DFT results

SrFe2Ga3 [Cmcm] by DFT-r2SCAN -> volume 18.2 Å^3/atom
SmPd2Si [Pnma] by DFT-r2SCAN -> plasma frequency ω_p 2.33 eV, Fermi-surface rms average of v_F 3.13 ×10⁵ m/s, interconnect figure of merit ρλ 30.4 ×10⁻¹⁶ Ω m², lowest Drude plasma frequency 1.73 eV, largest principal value of ω_p 2.67 eV, resistivity × MFP along the best axis 23.5 ×10⁻¹⁶ Ω m²
Rb2AgPa2Se6 [C2/m] by r2SCAN+rVV10 shifted to the HSE06 gap -> theoretical optical absorption onset relative to E_g 0.04 eV, threshold energy for direct absorption of 10 per micrometer 1.11 eV, α_direct at λ = 589 nm 0.58 per μm, maximum theoretical PV efficiency for a 0.5-micrometer-thick absorber (direct absorption only) 26.8 %
CuPdTeO6 [C2/c] by r2SCAN+U -> largest sphere-integrated spin magnetic moment 0.76 Bohr magnetons, altermagnetic stabilisation energy, min E_other − min E_AM -0.5 meV per magnetic atom
FeHf(SO4)3 [Cc] by r2SCAN+U -> abs(m_spin) on Fe (SOC) 3.50 Bohr magnetons
Ag4Au4Sn [I4/mmm] by DFT-r2SCAN -> formation energy -0.04 eV atom⁻¹
LaMn2PN [Cmcm] by DFT-r2SCAN -> C44 77.2 GPa, C55 88.6 GPa, C66 85.7 GPa
Mg13Ir [C2/m] by DFT-r2SCAN -> interband ε_2 at 0.5 eV 86, interband ε_2 at 0.75 eV 73, interband ε_2 at 1 eV 74, interband ε_2 at 1.25 eV 58, interband ε_2 at 1.5 eV 39, interband ε_2 at 2 eV 21